Task: estimate the PBEsol result for Sc8C2BiPb3 (space group #38) (remark: doubtful: it relaxed to a cell whose proportions differ from the given one's by over 8%).
Answer: DOS within ~0.4 eV of E_F 0.512 states/eV per atom and excess enthalpy over a mechanical mixture of I4/mmm Sc4CPb2 and I4/mmm Sc4CBi2 -5.313 meV per atom